Task: estimate the G0W0+BSE result for ScPO₄ (Cmcm, No. 63).
Answer: binding energy of the lowest direct exciton 0.964 eV, energy of the lowest bright exciton 5.903 eV and refractive index at 589 nm with excitons 1.790

Task: estimate the DFT-PBEsol result for AuNaS (P6₃/mmc, No. 194).
Answer: density 6.771 g/cm³, mean distance to the nearest neighbour 2.670 Å, lattice constant a 4.202 Å and mean distance from the S site to its 3 nearest neighbours 2.426 Å

Task: estimate the Stillinger-Weber (force field) result for Zn₂Cd₆Se₅Te₃ (P3m1, No. 156).
Answer: bulk modulus 51 GPa

Q: What does DFT-PBEsol give for Sr₂CaPBi (P4/mmm, No. 123)?
A: The volume is 34.9 Å³/atom.

Q: What does BEEF-vdW give for CoIrNb (P6₃/mmc, No. 194)?
A: The elastic constant C33 is 474.4 GPa, the elastic constant C44 is 94.06 GPa, the Poisson's ratio (Hill average) is 0.307, the longitudinal speed of sound in a polycrystal is 5.485 km/s, the transverse speed of sound in a polycrystal is 2.897 km/s and the elastic Debye temperature is 398.4 K.

Task: estimate the DFT-PBEsol result for MgPtNiIn (F-43m).
Answer: formation energy -0.44 eV/atom

Task: estimate the DFT-PBEsol result for Cd3SnSeTe3 (R3m).
Answer: density 7.142 g/cm³, mean distance to the nearest neighbour 2.956 Å, lattice constant a 4.238 Å, lattice constant c 41.14 Å and mean distance from the Cd site to its 6 nearest neighbours 2.976 Å

Q: What does SevenNet-l3i5 (machine-learned potential) give for Sn₂Co₃Ni₆Pd (P3̄m1, No. 164)?
A: The elastic constant C11 is 248.7 GPa, the elastic constant C12 is 137.8 GPa, the elastic constant C13 is 95.20 GPa, the elastic constant C33 is 234.1 GPa and the elastic constant C44 is 15.61 GPa.

Q: What does MS0 give for B2 NiTi (Pm3̄m, No. 221)?
A: The formation energy is -0.37 eV/atom.
Measurements on it find a formation enthalpy of -67 kJ/mol (B2).

Task: estimate the DFT-r2SCAN result for Cr₃V₃Ge₂ (R32, No. 155) (+0.8% biaxial strain parallel to (0001)).
Answer: lattice constant a 6.598 Å, lattice constant c 7.981 Å, density 7.518 g/cm³, mean distance to the nearest neighbour 2.388 Å, shortest distance from Cr to its first shell of neighbours 2.323 Å and longest distance from Cr to its first shell of neighbours 2.873 Å

Q: What does LAK give for Ta5Co (P4/mmm)?
A: The density of states within about 0.2 eV of the Fermi level is 0.898 states/eV per atom.

Q: What does DFT-r2SCAN give for In₂Al₄As₅Bi (P3m1, No. 156)?
A: The calculated smallest direct gap is 0.225 eV.